## orthorhombic H4 Li2 Zn1 (Pnma)
r2SCAN meta-GGA results
atomic volume: 10 Å³/atom

## monoclinic As2 La6 P1 Sb3 (C2/m)
r2SCAN+rVV10 results
atomic volume: 32 Å³/atom